Formula; Symmetry; Method; Remark; Result
TiSnO4; I4_1md, tetragonal; r²SCAN; -; "gap slope with pressure 9.5 meV/GPa; computed gap slope with log volume -2.04 eV; computed least direct gap slope with log volume -2.04 eV; hydrostatic bulk modulus 215 GPa"
LaPdAgSn2; I-4m2; r²SCAN; -; "interband ε2 (3 eV) 9.7; interband ε2 (5 eV) 9.0"
Sr2Y2Cu2O7; Ima2, orthorhombic; r²SCAN; -; "electron density of states mass 2.3 m_e; effective density of conduction states at 300 K 8.9e+19 per cm³; distance to the next conduction band of its spin 0.00 eV; hole mass 0.61 m_e; hole density of states mass 2.8 m_e; effective density of valence states at 300 K 1.2e+20 per cm³"
FeNi4Ir2; C2/m, monoclinic; r²SCAN; -; formation energy -0.02 eV per atom
ZrFeGe2; Pbam, orthorhombic; r²SCAN; -; "states at the Fermi level per eV per atom of its element (Zr 4d) 0.50; states at the Fermi level per eV per atom of its element (Fe 3d) 0.83; states at the Fermi level per eV per atom of its element (Ge 4s) 0.031; states at the Fermi level per eV per atom of its element (Ge 4p) 0.18"
BaAgRhCl6; P312, trigonal; HSE; -; "computed least direct gap 2.93 eV; computed band gap with spin-orbit coupling 2.82 eV"
Sr2YNbO6; P2_1/c, monoclinic; r²SCAN; -; "electron mass (along b) 0.92 m_e; electron mass (along a) 1.1 m_e; electron mass (normal to the ab plane) 1.2 m_e"
CrRh4Ir; Cmmm, orthorhombic; r²SCAN; metallic, and in good metals electrons carry most of the heat; "bulk over shear modulus 1.58; longitudinal sound speed 6.02 km/s; transverse sound speed 3.53 km/s; mean sound speed 3.91 km/s; Debye temperature 487 K; minimum lattice thermal conductivity 1.3 W/(m K)"